DFT results

Formula & Space group & System & Method & Remark & Result \\
\hline
(110) IrTiZn$_2$ surface & F-43m & 8.6 Å film & HISS+SOC & - & theoretical band gap 0.00 eV \\
CaBi2TiO6 & R3 & Hf substituting for Bi (3-fold site), 1 in 6 & PET-OMat-S+D3(BJ) (machine-learned potential) & - & substitution energy -5.14 eV \\
AlH$_6$IO$_4$ & C2/c & Sn-on-Al substitution, 1 in 4 & PBEsol+D3(BJ) & doubtful: it includes the strain energy of another functional's geometry & substitution energy 5.51 eV \\
V4AuC2S & P-6m2 & neutral S-on-Au antisite, 32-atom cell & r²SCAN & - & density of states within about 0.4 eV of the Fermi level 0.622 states/eV per atom \\
I$_6$InRu & C2 & sheet, 1 layer & PBEsol+DMFT & - & largest lasting moment of a d shell in the paramagnet 0.909 μB; largest instantaneous moment of a d shell 1.526 μB \\
Ti10PdSb5 & C2 & neutral C interstitial, 32-atom cell, from the pure elements & PET-MAD-S 1.6 (machine-learned potential) & - & formation energy 0.83 eV \\
AgZn$_4$ & I4/mmm & neutral Zn vacancy defect (next to 12 Zn), 25-atom cell, Ag-rich & HSE & doubtful: it includes the strain energy of another functional's geometry & formation energy 0.27 eV \\
RuRh4Pt4 & I4/mmm & - & GGA-PBEsol & - & elastic constant C33 451.6 GPa; elastic constant C44 164.9 GPa; Poisson's ratio (Hill average) 0.296; longitudinal speed of sound in a polycrystal 5.350 km/s; transverse speed of sound in a polycrystal 2.880 km/s; elastic Debye temperature 395.8 K \\